Calculated properties

Formula	Symmetry	System	Method	Remark	Result
TaRuRhAl	No. 99	lattice parameters set to TaRuCoAl values	GGA-PBEsol	-	mean nearest-neighbor separation 2.588 angstrom; average nearest-neighbor distance at the 14-coordinate Rh site 2.784 angstrom
cubic SrHfO$_3$	No. 221	-	GGA-PBEsol	doubtful	mean nearest-neighbor separation 2.218 angstrom
Ba2TiSnO6	Fm-3m	on the lattice of Ba2ZrSnO6	GGA-PBE	-	mean nearest-neighbor separation 2.245 angstrom; average nearest-neighbor distance at the 6-coordinate Ti site 2.047 angstrom
SnSi$_{11}$	No. 156	lattice parameters set to GeSi$_{11}$ values	GGA-PBEsol	-	mean nearest-neighbor separation 2.344 angstrom; average nearest-neighbor distance at the 4-coordinate Sn site 2.491 angstrom
SnBr$_4$	No. 14	+0.75% [010]/[001] shear strain	r2SCAN+D3(BJ)	-	mean nearest-neighbor separation 2.455 angstrom; shortest Sn–X distance (X in the first shell) 2.452 angstrom; longest Sn bond length in the first coordination shell 2.458 angstrom
sinoite (Si$_2$N$_2$O)	-	+3% (100) biaxial strain, out-of-plane dimension fixed	GGA-PBEsol	-	mean nearest-neighbor separation 1.686 angstrom; shortest O–X distance (X in the first shell) 1.640 angstrom; longest O bond length in the first coordination shell 1.640 angstrom
AuPbO$_2$	No. 194	+1.6% strain along [0001], no Poisson relaxation	GGA-PBE	-	mean nearest-neighbor separation 2.119 angstrom; shortest O–X distance (X in the first shell) 2.006 angstrom; longest O bond length in the first coordination shell 2.006 angstrom
ZrPtSSe$_3$	-	two-dimensional (2D) nanosheet	r²SCAN	-	mean nearest-neighbor separation 2.522 angstrom; thickness d from the bottommost to the topmost atom 3.479 angstrom; cell parameter a 3.713 angstrom; b-axis lattice constant 12.23 angstrom; average nearest-neighbor distance at the 6-coordinate Zr site 2.658 angstrom
Hf3TiNb2N6	P-3m1	+1.5% biaxial strain in the (0001) plane, other dimensions held	r²SCAN	-	mean nearest-neighbor separation 2.231 angstrom; shortest N–X distance (X in the first shell) 2.217 angstrom; longest N bond length in the first coordination shell 2.287 angstrom
Cu2InAlO4	P2/m	-2.4% biaxial strain in the (001) plane, other dimensions held	GGA-PBE	-	mean nearest-neighbor separation 1.893 angstrom; shortest O–X distance (X in the first shell) 1.841 angstrom; longest O bond length in the first coordination shell 2.174 angstrom
MnPTe$_3$	-	two-dimensional (2D) nanosheet, -3% equibiaxial in-plane strain	DFT-LDA	-	mean nearest-neighbor separation 2.456 angstrom; thickness d from the bottommost to the topmost atom 3.208 angstrom; shortest Mn–X distance (X in the first shell) 2.549 angstrom; longest Mn bond length in the first coordination shell 2.549 angstrom
RbYOTe	No. 25	-2.25% (001) biaxial strain, out-of-plane dimension fixed	GGA-PBEsol	-	mean nearest-neighbor separation 2.502 angstrom; shortest Y–X distance (X in the first shell) 2.122 angstrom; longest Y bond length in the first coordination shell 2.122 angstrom
InAu$_2$Sn	No. 216	lattice parameters set to AgAu$_2$Sn values	GGA-PBE	-	mean nearest-neighbor separation 2.952 angstrom; average nearest-neighbor distance at the 8-coordinate In site 2.952 angstrom
Ca$_2$SnTeO$_6$	No. 12	lattice parameters set to Ca$_2$TiTeO$_6$ values	GGA-PBE	-	mean nearest-neighbor separation 2.110 angstrom; average nearest-neighbor distance at the 6-coordinate Sn site 2.064 angstrom
Co5Pt2Cu	P3m1	+1.5% biaxial strain in the (0001) plane, other dimensions held	GGA-PBEsol	-	mean nearest-neighbor separation 2.512 angstrom; shortest Co–X distance (X in the first shell) 2.410 angstrom; longest Co bond length in the first coordination shell 2.649 angstrom
InHgAsS3	Cc	+1.5% biaxial strain in the (001) plane, other dimensions held	GGA-PBE	-	mean nearest-neighbor separation 2.435 angstrom; shortest As–X distance (X in the first shell) 2.266 angstrom; longest As bond length in the first coordination shell 2.357 angstrom